First-principles data

Q: What does DFT (PBEsol) give for BaZn2As2 in P-3m1 (-2% isotropic strain within the (0001) plane)?
A: The strong-absorption edge at α = 10 × 10⁴ cm⁻¹ is 1.237 eV, the reflectivity at 589 nm is 40.34 %, the 589 nm refractive index is 3.810, the optical constant k at λ = 589 nm is 1.551, the 193 nm refractive index is 0.985 and the optical constant k at λ = 193 nm is 2.228.

Task: estimate the r2SCAN meta-GGA result for CsKTeF6 in P312.
Answer: strong-absorption edge at α = 10 × 10⁴ cm⁻¹ 4.648 eV, reflectivity at 589 nm 4.696 %, 589 nm refractive index 1.553, optical constant k at λ = 589 nm 0.000, 193 nm refractive index 1.344 and optical constant k at λ = 193 nm 0.001

Task: estimate the DFT (PBEsol) result for TaVP2O10 in P4mm (under 6 GPa).
Answer: strong-absorption edge at α = 10 × 10⁴ cm⁻¹ 2.178 eV, reflectivity at 589 nm 22.00 %, 589 nm refractive index 2.699, optical constant k at λ = 589 nm 0.398, 193 nm refractive index 1.550 and optical constant k at λ = 193 nm 1.133

Task: estimate the HSE06 hybrid DFT result for ordered GaP0.25As0.25Sb0.5 in Amm2 (under 1.5 GPa).
Answer: strong-absorption edge at α = 10 × 10⁴ cm⁻¹ 2.231 eV, reflectivity at 589 nm 34.59 %, 589 nm refractive index 3.825, optical constant k at λ = 589 nm 0.329, 193 nm refractive index 1.450 and optical constant k at λ = 193 nm 2.748

Task: estimate the DFT (PBEsol) result for ScInC3N6 in Cm.
Answer: strong-absorption edge at α = 10 × 10⁴ cm⁻¹ 2.588 eV, reflectivity at 589 nm 23.44 %, 589 nm refractive index 2.849, optical constant k at λ = 589 nm 0.266, 193 nm refractive index 2.023 and optical constant k at λ = 193 nm 1.327

Task: estimate the r2SCAN meta-GGA result for KAlSe2 in I4/mcm.
Answer: strong-absorption edge at α = 10 × 10⁴ cm⁻¹ 4.372 eV, reflectivity at 589 nm 15.43 %, 589 nm refractive index 2.294, optical constant k at λ = 589 nm 0.000, 193 nm refractive index 2.681 and optical constant k at λ = 193 nm 1.959

Task: estimate the DFT (PBEsol) result for Na2GeSSe2 in Cmc21.
Answer: strong-absorption edge at α = 10 × 10⁴ cm⁻¹ 2.322 eV, reflectivity at 589 nm 22.70 %, 589 nm refractive index 2.811, optical constant k at λ = 589 nm 0.148, 193 nm refractive index 1.968 and optical constant k at λ = 193 nm 1.687

Task: estimate the SCAN+rVV10 result for Cs5AuO2Te in P4/mmm.
Answer: strong-absorption edge at α = 10 × 10⁴ cm⁻¹ 2.627 eV, reflectivity at 589 nm 13.41 %, 589 nm refractive index 2.155, optical constant k at λ = 589 nm 0.014, 193 nm refractive index 1.439 and optical constant k at λ = 193 nm 0.990

Task: estimate the DFT (PBEsol) result for Ca6W2N6O in R-3 (at 3 GPa).
Answer: strong-absorption edge at α = 10 × 10⁴ cm⁻¹ 1.607 eV, reflectivity at 589 nm 26.58 %, 589 nm refractive index 2.771, optical constant k at λ = 589 nm 0.936, 193 nm refractive index 1.824 and optical constant k at λ = 193 nm 1.386

Task: estimate the rSCAN result for BeHg3S4 in P-43m (under 0.5 GPa).
Answer: strong-absorption edge at α = 10 × 10⁴ cm⁻¹ 2.366 eV, reflectivity at 589 nm 26.25 %, 589 nm refractive index 3.056, optical constant k at λ = 589 nm 0.354, 193 nm refractive index 2.300 and optical constant k at λ = 193 nm 1.496

Q: What does M06 give for MoO3-II (-1.5% biaxial strain in (001), no Poisson relaxation)?
A: The strong-absorption edge at α = 10 × 10⁴ cm⁻¹ is 5.069 eV, the reflectivity at 589 nm is 15.85 %, the 589 nm refractive index is 2.323, the optical constant k at λ = 589 nm is 0.000, the 193 nm refractive index is 3.152 and the optical constant k at λ = 193 nm is 1.366.
Experimentally, unstrained MoO3 (Pnma) has a refractive index of 2.3.

Task: estimate the HSE06 hybrid DFT result for CuNbO3 in P21/c (+0.8% isotropic strain within the (100) plane).
Answer: strong-absorption edge at α = 10 × 10⁴ cm⁻¹ 2.275 eV, reflectivity at 589 nm 29.35 %, 589 nm refractive index 3.358, optical constant k at λ = 589 nm 0.143, 193 nm refractive index 2.602 and optical constant k at λ = 193 nm 1.169

Q: What does RS-DDH give for ZnGa2S2TeSe in P1 (+1.6% uniaxial strain along [001], other dimensions held)?
A: The strong-absorption edge at α = 10 × 10⁴ cm⁻¹ is 3.131 eV, the reflectivity at 589 nm is 22.31 %, the 589 nm refractive index is 2.791, the optical constant k at λ = 589 nm is 0.000, the 193 nm refractive index is 2.451 and the optical constant k at λ = 193 nm is 2.080.

Q: What does r2SCAN meta-GGA give for MgHgGe2P4 in I-4 (-2.4% uniaxial strain along [001])?
A: The strong-absorption edge at α = 10 × 10⁴ cm⁻¹ is 2.131 eV, the reflectivity at 589 nm is 38.94 %, the 589 nm refractive index is 4.277, the optical constant k at λ = 589 nm is 0.410, the 193 nm refractive index is 1.589 and the optical constant k at λ = 193 nm is 2.348.

Task: estimate the revPBE0 result for Zn3Al2S5Se in R3 (+2% isotropic strain within the (0001) plane).
Answer: strong-absorption edge at α = 10 × 10⁴ cm⁻¹ 4.988 eV, reflectivity at 589 nm 14.31 %, 589 nm refractive index 2.217, optical constant k at λ = 589 nm 0.000, 193 nm refractive index 3.294 and optical constant k at λ = 193 nm 0.913

Q: What does HSE06+D3(BJ) give for NaAs4N3O6 in P6/mmm?
A: The strong-absorption edge at α = 10 × 10⁴ cm⁻¹ is 4.992 eV, the reflectivity at 589 nm is 10.06 %, the 589 nm refractive index is 1.929, the optical constant k at λ = 589 nm is 0.000, the 193 nm refractive index is 2.377 and the optical constant k at λ = 193 nm is 0.917.